First-principles data

1. Ra3Tc2O7 in I4/mmm: r2SCAN meta-GGA m_h (∥ ab) 3.5 m₀, hole effective mass along [001] 18 m₀
2. GaYPbCl6 in No. 102: r²SCAN+rVV10 m_h (∥ ab) 4.4 m₀, hole effective mass along [001] 1.3 m₀
3. NiTlNaF6 in No. 163: r²SCAN+U m_h (∥ ab) 20 m₀
4. Bi3AgTe5 in No. 12: r²SCAN+rVV10 b-axis hole effective mass 0.16 m₀, hole mass 20° off [101] 0.29 m₀, hole mass 7° off [10−1] 0.66 m₀
5. Na2BeSiO4 in P21/c: r2SCAN meta-GGA hole mass 8° off [10−1] 4.5 m₀, b-axis hole effective mass 7.7 m₀, hole mass 12° off [101] 14 m₀
6. TcLi8O6 in No. 148: r2SCAN meta-GGA m_h (∥ ab) 7.3 m₀, hole effective mass along [001] 4.0 m₀
7. NaGd2F7 in R-3m: r2SCAN meta-GGA m_h (∥ ab) 15 m₀, hole effective mass along [001] 12 m₀
8. FeCo3Li3O8 in No. 12: r²SCAN+U effective hole mass along a direction tilted 16° from the normal to the b–c plane 3.1 m₀, b-axis hole effective mass 5.1 m₀, effective mass of holes at 16° to the c-axis 6.2 m₀
9. C2H2F3NO in No. 19: r²SCAN+rVV10 hole effective mass along [100] 5.7 m₀
10. MnH2Br4 in No. 2: r²SCAN+U+rVV10 hole effective mass along [100] 0.48 m₀, hole mass 3° off [01−1] 20 m₀
11. BeMnGa4Se8 in P-4: r2SCAN meta-GGA m_h (∥ ab) 2.1 m₀, hole effective mass along [001] 1.9 m₀
12. YLiI4 in No. 10: r²SCAN+rVV10 hole mass 16° off [101] 0.62 m₀, hole mass 15° off [10−1] 2.0 m₀, b-axis hole effective mass 7.6 m₀